{"formula": "(2×2)-O_hcp/Ru(0001) at θ_O = 0.25", "case": "surface Ru atom (bonded to O and 9 Ru, and to Cl of the adsorbate; 1.1 Å below the adsorbate-free surface's top heavy atom; one of 2 alike) beside reacted MoCl5 (split into Cl4Mo (on Ru) and Cl (on Ru)), 0.99 nm⁻² coverage", "xc": "r²SCAN+rVV10", "remark": "other products may be lower", "r(Ru-O) [angstrom]": 2.00, "shortest Ru-Ru bond distance [angstrom]": 2.58, "maximum Ru–Ru bond length [angstrom]": 2.86, "Ru–Cl bond length to the adsorbate [angstrom]": 2.51}